{"formula": "tetragonal AlCuHg2Te4", "sg": "No. 82", "case": "temperature: 600, bands: hse06, carriers: electrons, doping: 19", "xc": "phonons at Γ and the response to a field (r²SCAN+rVV10)", "static dielectric constant εs (AMSET input)": 16.9, "effective polar optical phonon energy [meV]": 12}
{"formula": "monoclinic ClO4RbSZn", "sg": "No. 14", "xc": "phonons at Γ and the response to a field (r²SCAN)", "static dielectric constant εs (AMSET input)": 5.7, "effective polar optical phonon energy [meV]": 27}
{"formula": "rhombohedral SbSiTe3", "sg": "No. 148", "case": "temperature: 300, bands: hse06, carriers: electrons, doping: 19", "xc": "phonons at Γ and the response to a field (r²SCAN+rVV10)", "static dielectric constant εs (AMSET input)": 33.4, "effective polar optical phonon energy [meV]": 17}
{"formula": "monoclinic HgLa2S4", "sg": "No. 12", "xc": "phonons at Γ and the response to a field (r²SCAN)", "static dielectric constant εs (AMSET input)": 12.0, "effective polar optical phonon energy [meV]": 33}
{"formula": "CuCdAlTe3", "sg": "C2221", "case": "temperature: 600, bands: hse06, carriers: electrons, doping: 19", "xc": "phonons at Γ and the response to a field (r²SCAN)", "static dielectric constant εs (AMSET input)": 10.6, "effective polar optical phonon energy [meV]": 22}
{"formula": "rhombohedral Pb2SeTe", "sg": "No. 166", "xc": "phonons at Γ and the response to a field (r²SCAN+rVV10)", "static dielectric constant εs (AMSET input)": 243.9, "effective polar optical phonon energy [meV]": 17}
{"formula": "AgAlTe2", "sg": "I-42d", "xc": "phonons at Γ and the response to a field (r²SCAN+rVV10)", "static dielectric constant εs (AMSET input)": 9.4, "effective polar optical phonon energy [meV]": 29}
{"formula": "monoclinic Cd3SeTe2", "sg": "No. 9", "case": "temperature: 600, carriers: holes, doping: 19", "xc": "phonons at Γ and the response to a field (r²SCAN+rVV10)", "static dielectric constant εs (AMSET input)": 10.4, "effective polar optical phonon energy [meV]": 22}